Calculated properties

* BaMn<sub>2</sub>Bi<sub>2</sub>O in P4/mmm: HSE computed band gap 0.00 eV
* tetragonal lead titanate, -0.75% uniaxial deformation along [110]: HSE computed band gap 3.00 eV